Computed values

1. YNiGe in P63/mmc: r2SCAN bulk modulus 102 GPa
2. ZrPdAu₂ in No. 59: r2SCAN bulk modulus 164 GPa